Computed values

WMo2GaB3 (Cmcm) by r2SCAN -> G 173 GPa, E 431 GPa
tetragonal Ir2Ga2Ge (P-4c2, tetragonal) by r2SCAN -> formation energy per atom -0.43 eV/atom
monoclinic Tl2HgCdInTa3O14 (C2/c, monoclinic) by PBEsol -> theoretical density 9.33 g cm⁻³, decomposition energy (negative if stable) 20 meV per atom
tetragonal La2MgAl2O7 (P-42_1m, tetragonal) by an estimate of Ce³⁺'s light (r2SCAN+U ΔSCF and a learned potential's force constants) -> Ce(III) luminescence Stokes shift (est.) 0.32 eV, estimated FWHM of each of the two Ce³⁺ emission bands at 300 K 234 meV
monoclinic Sr3MoO6 (P2_1/c, monoclinic) by r2SCAN -> G 53 GPa, E 136 GPa
triclinic PbHg10RuSe4S8 (P1, triclinic) by HSE06 -> computed band gap E_g 1.13 eV
cubic KPt63 (Fm-3m, cubic) by r2SCAN -> formation energy per atom 0.04 eV/atom
orthorhombic Sb4TeSe5 (Pmn2_1, orthorhombic), start: r²SCAN, carriers: electrons by G0W0@r2SCAN -> G₀W₀ conduction-band effective mass in the light-mass direction 0.16 m_0, G₀W₀ conduction-band effective mass in the heavy-mass direction 1.73 m_0, assured conduction-band density of states effective mass in the G0W0 approximation 1.08 m_0, electron complexity factor (G0W0) 4.7, assured electron complexity factor (G0W0) 4.7
rhombohedral Ba3Pd7B2 (R-3m, rhombohedral) by r2SCAN -> theoretical density 8.69 g cm⁻³, decomposition energy (negative if stable) 47 meV per atom, cohesive energy of the solid 4.46 eV/atom, density of states at the Fermi energy 0.27 per eV per atom
tetragonal Nb16N17 (I-4m2, tetragonal) by PBEsol -> formation energy per atom -1.29 eV/atom
Rb2LiGdH6 (Fm-3m) by r2SCAN -> V/N 16.9 Å^3/atom
orthorhombic Mn2NiPd5 (Cmmm, orthorhombic), neutral manganese vacancy, Mn-rich growth conditions by r2SCAN -> formation energy 2.51 eV